gaseous ScCl3(AsH3), name: (arsine)trichloroscandium / ωB97M-V without VV10//ωB97X-D3(BJ) / total dipole moment: 4.19 D
gaseous [AgH]2 / PBE0-D3(BJ) / total dipole moment: 6.73 D / HOMO energy level: -6.06 eV / computed E_LUMO − E_HOMO: 3.00 eV / ZPE: 31.1 kJ/mol / standard-state entropy at 298 K: 299 J/(mol K) / ω of the strongest IR band (harmonic): 1072 cm^-1
gaseous AlC9F6H16NO2, the monomer of Al2(C7H10F6NO2)2(Me)4 (C7H10F6NO2 has SMILES COCCNCC([O-])(C(F)(F)F)C(F)(F)F), from the crystal with space group P21/c, 2 formula units per primitive cell, hypothetical packing copied from the In analogue / rev-vdW-DF2 / total dipole moment: 6.65 D / lowest harmonic vibrational wavenumber: 29 cm^-1
gaseous Mg(vinyl)Cl, name: chloro(vinyl)magnesium / ωB97M-V without VV10//ωB97X-D3(BJ) / total dipole moment: 2.03 D
gaseous PMe, name: methylphosphorus / ωB97M-V without VV10//ωB97X-D3(BJ) / total dipole moment: 1.34 D
gaseous Hf(OSiH3)Cl3 / ωB97X-D3(BJ) / permanent dipole moment: 2.04 D
isolated system of one neutral argon atom and one neutral zirconium atom, lowest-lying state found, taken as positive with the positive pole at Zr / scalar-relativistic r2SCAN / μ(R = 0.25 Å): 1.86 D / μ(R = 0.3 Å): 1.71 D / μ(R = 0.35 Å): 0.99 D / μ(R = 0.4 Å): -1.37 D / μ(R = 0.45 Å): -1.53 D / μ(R = 0.5 Å): -1.52 D
gaseous Y(SMe)3 / PBE0-D3(BJ) / total dipole moment: 0.04 D / HOMO energy level: -6.78 eV / computed E_LUMO − E_HOMO: 4.79 eV / ZPE: 303.7 kJ/mol / standard-state entropy at 298 K: 479 J/(mol K) / ω of the strongest IR band (harmonic): 365 cm^-1
gaseous Rh(C2H5)(CO)2 / ωB97X-D3(BJ) / permanent dipole moment: 2.65 D
gaseous GeEtCl, name: chloro(ethyl)germanium / ωB97M-V without VV10//ωB97X-D3(BJ) / total dipole moment: 2.44 D
gaseous BH2(CO), name: carbonyldihydridoboron / ωB97M-V without VV10//ωB97X-D3(BJ) / total dipole moment: 0.02 D
gaseous Zn(acac)2(C2H4), acac: acetylacetonato / PBE0-D3(BJ) / total dipole moment: 0.12 D / HOMO energy level: -6.60 eV / computed E_LUMO − E_HOMO: 5.36 eV / ZPE: 729.2 kJ/mol / standard-state entropy at 298 K: 661 J/(mol K) / ω of the strongest IR band (harmonic): 1646 cm^-1